Calculated properties

At the r2SCAN level, defect pyrochlore AgO<sub>3</sub>Sb shows a minimum antimony–oxygen bond distance d<sub>min</sub> of 1.97 Å and a minimum silver–oxygen bond distance d<sub>min</sub> of 2.56 Å.
According to r2SCAN, tetragonal Cu<sub>3</sub>EuO<sub>8</sub>Pb<sub>2</sub>Sr<sub>2</sub> (P4/mmm, #123) has a minimum copper–oxygen bond distance d<sub>min</sub> of 1.84 Å, a minimum lead–oxygen bond distance d<sub>min</sub> of 2.15 Å, a minimum europium–oxygen bond distance d<sub>min</sub> of 2.44 Å and a minimum strontium–oxygen bond distance d<sub>min</sub> of 2.57 Å.